Within rev-vdW-DF2, solid Y(bipy)(C6H9O2)3 (C6H9O2 has SMILES CCC(=O)C=C(C)[O-]) (molecular crystal, space group P21/c, 4 formula units per primitive cell, hypothetical packing copied from the Er analogue) is found to have a mean Y-O bond length of 2.325 Å, a mean Y-N bond length of 2.568 Å, a min. intermol. O-H dist. of 2.27 Å, a min. intermol. C-H dist. of 2.61 Å and a minimum intermolecular H–H distance of 2.10 Å.